Simulation summary

At the r2SCAN level, a ScTeSe(010) slab (space group Cmcm, orthorhombic) (d_slab = 14.5 Å) shows a N(E) within ~0.2 eV of E_F of 0.823 states/eV per atom.
At the LAK level, a (001) slab of lead mercury sulfide Pb₂HgS₃ (space group C2/m, monoclinic) (d_slab = 12.0 Å) shows an electron affinity of 3.30 eV.
According to HSE06, a (11-20) slab of InAuCuBi intermetallic (space group P3m1, trigonal) (d_slab = 6.5 Å) has an electron work function of 4.46 eV.
According to LDA, YbNiC2 (space group Amm2) (remark: 4f moments left out) has a magnetization M of 0.00 μB/atom.
At the HISS level, a neutral Pt vacancy (V_Pt) (site 2 of 3) in Sr₂Pt₄GaAl₃ intermetallic (space group P-4m2, tetragonal) (30-atom host supercell) shows a N(E) within ~0.4 eV of E_F of 0.341 states/eV per atom.
At the r2SCAN level, Cu6V2S4TeSe3 (space group Cm) (remark: doubtful) shows a CBM effective mass of 1.61 m_e.
According to r2SCAN+SOC, the scandium zirconium tin carbide ScZrSnC (space group P-3m1, trigonal) has a N(E) within ~0.4 eV of E_F of 0.370 states/eV per atom.
At the HSE06 level, a neutral Cu-on-Ru antisite in RuCuO4 (space group Pnc2) (24-atom cell) shows a N(E) within ~0.4 eV of E_F of 0.370 states/eV per atom.
According to r2SCAN+SOC, Ga substituting for Al in TiMo5Al2 (space group R-3m) (1 in 8) has a N(E) within ~0.4 eV of E_F of 1.065 states/eV per atom.
At the HSE06 level, a (11-20) slab of CoCu₆Al intermetallic (space group R-3m, rhombohedral) (d_slab = 4.0 Å) shows a theoretical energy band gap of 0.00 eV.
According to HSE06, Br substituting for S (4-fold site) in V3S4 (space group P63/m) (12.5% Br) has a N(E) within ~0.4 eV of E_F of 0.162 states/eV per atom.
At the HSE06 level, a neutral Am vacancy (V_Am) in AmCl₃ (americium(III) chloride) (space group P6₃/m, hexagonal) (supercell of 24 atoms, under chlorine-rich conditions) (remark: doubtful: it includes the strain energy of another functional's geometry) shows a defect formation energy of 4.09 eV.